{"compound": "H interstitial close to the Si(001)/Si₄O₅N₂ interface", "system": "Δz = 5.5 Å into Si from interface 1, 2 Si bonded in the +1 state, 1 Si in the -1 state", "method": "HSE06 hybrid DFT", "remark": "one site in one model", "total spin magnetic moment (q = +1) [μB]": 0.00, "shortest interatomic distance from the H atom to a bonded neighbour, Si, charge state +1 [Å]": 1.608, "IAO charge of the H atom, charge state +1 [e]": -0.12}
{"compound": "substitutional Mn on the Mo site next to Te vacancy in freestanding 2H-MoTe₂ monolayer", "method": "HSE06 hybrid DFT", "remark": "may be a broken-symmetry spin state; such sites, shapes and spins missed their lab check", "total magnetic moment (spin only) in charge state -1 [μB]": 4}